We ran r2SCAN on iron cobalt nickel germanide (Fe2CoNiGe8) (space group No. 71) (ε_biax = +0.8% in the (010) plane) and found that its net moment is 0.13 μB/atom.
When Sc2Fe2CSn2 (space group C2/m) (spins alternating (010) planes) is calculated with PBEsol, the net moment is 0.00 μB/atom.
When Heusler NbCo2Al (space group No. 225) is calculated with PBEsol, the net moment is 0.50 μB/atom. When it is measured, the saturation moment per atom is 0.338 μB (at 4.2 or 5 K).
We ran r2SCAN on Rh4NiCu5 (space group P3m1) (+1% biaxial strain in the (0001) plane, other dimensions held) and found that its net moment is 0.15 μB/atom.
We ran LDA on Fe5CoRh2 intermetallic (space group No. 139) (ε_biax = -2.25% in the (001) plane) and found that its net moment is 2.09 μB/atom.
We ran r2SCAN on D023 MnPd3 (ε_biax = -1% in the (100) plane) and found that its net moment is 1.26 μB/atom.
When TiCo6Ge5 (space group Cmmm) is calculated with PBEsol, the net moment is 0.32 μB/atom.
We ran HSE06 on Ag2FeSiS4 (space group No. 7) (magnetic ordering: 90° spiral) and found that its net moment is 0.00 μB/atom.